DFT results

orthorhombic titanium tantalum germanide (TiTaGe2) (#25), +3.6% biaxial strain in the (001) plane, other dimensions held by r²SCAN → DOS near EF (about ±0.2 eV) 0.449 states/eV per atom, average vF 6.326 10⁵ m/s
HfZr (Cm) by GGA-PBE → DOS near EF (about ±0.2 eV) 0.885 states/eV per atom
rhombohedral mercury bismuth chloride (Hg2BiCl) (#160), at 1.5 GPa by LAK → DOS near EF (about ±0.2 eV) 0.188 states/eV per atom
CeTe3 (cerium tritelluride), free-standing 2D crystal by GGA-PBE (remark: doubtful) → DOS near EF (about ±0.2 eV) 1.601 states/eV per atom, spin polarization near EF 81.68 %
β-MoGe2 (I4/mmm) by GGA-PBE → DOS near EF (about ±0.2 eV) 0.253 states/eV per atom, average vF 3.867 10⁵ m/s
ZrN (P63/mmc) by r2SCAN+SOC (remark: doubtful) → DOS near EF (about ±0.2 eV) 0.289 states/eV per atom, average vF 5.862 10⁵ m/s
orthorhombic Ni3Fe intermetallic (#59), +2% biaxial strain in the (001) plane by WC → DOS near EF (about ±0.2 eV) 0.941 states/eV per atom, spin polarization near EF -65.78 %, maximum site-projected spin moment 2.904 Bohr magnetons; vs observed: unstrained Ni3Fe (Pm-3m): ordered moment 3 μB (for Fe, ordered alloy, approximate value, neutron scattering)
tetragonal AlNbRu6 intermetallic (#123), +2.4% biaxial strain in the (001) plane by LAK → DOS near EF (about ±0.2 eV) 1.299 states/eV per atom